Task: estimate the DFT-r2SCAN result for Ca3Ir2In3 (space group Pnma).
Answer: DOS at the Fermi level 0.50 per eV per atom

Task: estimate the r2SCAN+U result for YMnO3 (space group P63cm).
Answer: average spin moment ms per Mn site including the moments it induces 4 μ_B

Task: estimate the DFT-r2SCAN result for Mg3NiPd2 (space group P-3m1).
Answer: avg. Bader charge (Mg) 1.58 e, avg. Bader charge (Ni) -1.22 e and avg. Bader charge (Pd) -1.76 e

Task: estimate the r2SCAN+U+rVV10 shifted to the HSE06 gap result for MoOCl3 (molybdenum oxytrichloride) (space group P21/c).
Answer: calculated blueshift of the absorption onset from the bandgap 0.10 eV, photon energy hν at the 10 per micron onset of direct absorption 3.69 eV, α at 589 nm (direct transitions only) 0.00 per μm and theoretical maximum power conversion efficiency of a 0.5 μm thick solar cell from direct absorption 6.7 %